Calculated properties

With PET-MAD-S 1.6 (machine-learned potential), we obtain for the barium lead telluride BaPbTe2 (space group R-3m) a lowest optical phonon at the zone centre (negative if imaginary) of 41.53 cm⁻¹.
With GGA-PBEsol, we obtain for CsInO2 (space group R-3m) a formation energy of -1.5 eV per atom.
Calculations on CuIn2AsSe2 (space group I-4m2) ((001) in-plane biaxial strain of -3%) with r²SCAN yield a strain normal to the (001) plane of 3.723 %.
Calculations on K2CaCdP2 (space group P-4m2) with GGA-PBEsol yield a volume of 27 Å³ per atom.
Calculations on Mo5Ru3 (space group P4/mmm) with r²SCAN yield a density of 10.79 g/cm³, a mean distance to the nearest neighbour of 2.652 Å, a lattice constant a of 3.132 Å, a lattice constant c of 12.29 Å and a mean distance from the Mo site to its first shell of neighbours of 2.848 Å.
Calculations on the zinc gadolinium platinum germanide ZnGdPtGe2 (space group I-4m2) (cell parameters taken from MgGdPtGe2) with AM05+U yield a calculated band gap of 0.0 eV.
Calculations on Rh6AsP3 (space group Fmm2) with r²SCAN yield a formation energy of -0.7 eV per atom.
Calculations on Ti2PdAgAl2 intermetallic (space group P-6m2) with GGA-PBEsol yield a resistivity times mean free path, ρλ (in the basal plane) of 30.83 10⁻¹⁶ Ω m², a resistivity times mean free path, ρλ (along c) of 4.491 10⁻¹⁶ Ω m², a Poisson's ratio (Hill average) of 0.324, a longitudinal speed of sound in a polycrystal of 5.675 km/s, a transverse speed of sound in a polycrystal of 2.894 km/s and an elastic Debye temperature of 387.0 K.